Calculated properties

* orthorhombic Hf4O (011) surface (space group Cmce, no. 64): r2SCAN+rVV10 vacuum work function 3.7 eV
* cubic FeMn7 (space group Fm-3m, no. 225): r2SCAN meta-GGA magnetic moment 1.4 Bohr magnetons per atom
* Ga3Sb(NO2)4(NO3)16 (space group I-4): DD-RSH-CAM with spin-orbit coupling calculated band-gap energy 6.2 eV
* CaWO4 (space group I41/a), element: O, temperature: 1200, vacancies: 2: PET-MAD, by classical dynamics base-10 logarithm of the oxygen tracer diffusivity D* (or its upper bound) at 1200 K and 2% vacancies on the O sublattice, by MD using a universal MLIP -7.47 cm²/s, log₁₀ of the MD-simulated 1200 K O ionic conductivity σ (O vacancy fraction 2%, universal MLIP, may be an upper limit) -2.01 S/cm, activation energy of oxygen self-diffusion with 2% vacancies on the oxygen sublattice from molecular dynamics with a universal machine-learning interatomic potential 0.80 eV
* orthorhombic Nb2TbN4 (space group Cmcm, no. 63): r2SCAN meta-GGA (remark: 4f moments left out) magnetic moment 0.0 Bohr magnetons per atom
* trigonal ZnMn8Zr3 (space group P3m1, no. 156): r2SCAN meta-GGA mass density 6.75 g/cc, E_hull (compound itself excluded from the hull) 62 meV/atom, crystal binding energy relative to isolated atoms 3.79 eV atom⁻¹, density of states at the Fermi level 0.72 per eV per atom
* Zr2Fe3Al (space group P63/mmc), (20-23) surface: r2SCAN+rVV10 surface energy 2.6 J/m2
* CuSbS3 (space group R-3): an optimally tuned hybrid with spin-orbit coupling calculated band-gap energy 0.8 eV
* pyrochlore Lu2V2O7 (space group Fd-3m), (110) surface: r2SCAN meta-GGA surface energy 1.2 J/m2
* trigonal Sn4SrO9 (space group P321, no. 150): r2SCAN meta-GGA mass density 5.42 g/cc, E_hull (compound itself excluded from the hull) 192 meV/atom, crystal binding energy relative to isolated atoms 4.78 eV atom⁻¹
* monoclinic Au3SbSe2S2 (space group C2, no. 5): r2SCAN+rVV10 mass density 7.89 g/cc, E_hull (compound itself excluded from the hull) 179 meV/atom, crystal binding energy relative to isolated atoms 3.17 eV atom⁻¹
* trigonal FeLaTeO6 (space group P312, no. 149): HSE06 hybrid DFT calculated smallest direct gap 3.85 eV, mass density 5.71 g/cc, E_hull (compound itself excluded from the hull) -35 meV/atom